VFe5Si2 (R-3m) by DFT-r2SCAN → number of electrons in occupied 3d states per V atom 3.9, EF-referenced center of mass of the occupied V 3d partial DOS -2.91 eV, number of electrons in occupied 3d states per Fe atom 7.0, EF-referenced center of mass of the occupied Fe 3d partial DOS -2.33 eV, number of electrons in occupied 3p states per Si atom 3.1, EF-referenced center of mass of the occupied Si 3p partial DOS -4.83 eV
RbLiN2H4S2O6 (P-1) by DFT-r2SCAN → number of electrons in occupied 4p states per Rb atom 6.0, DOS-weighted average of E − E_VBM over occupied Rb 4p states -8.31 eV, number of electrons in occupied 2p states per N atom 4.3, DOS-weighted average of E − E_VBM over occupied N 2p states -4.08 eV, number of electrons in occupied 1s states per H atom 0.5, DOS-weighted average of E − E_VBM over occupied H 1s states -6.75 eV
Sr2Zn3Ga5 (P-4m2) by DFT-r2SCAN → number of electrons in occupied 3d states per Zn atom 10, EF-referenced center of mass of the occupied Zn 3d partial DOS -7.47 eV, number of electrons in occupied 4s states per Ga atom 1.3, EF-referenced center of mass of the occupied Ga 4s partial DOS -6.25 eV, number of electrons in occupied 4p states per Ga atom 2.6, EF-referenced center of mass of the occupied Ga 4p partial DOS -2.99 eV
Ba2BiScTi2O9 (Cmmm) by DFT-r2SCAN → electron effective mass for density of states calculations 2.6 m0, effective DOS Nc (T = 300 K) 1.1e+20 per cm³, ΔE to next CB 0.18 eV, effective mass of holes 2.0 m0, m*_DOS,h 5.8 m0, effective density of states in the valence band at 300 K 3.5e+20 per cm³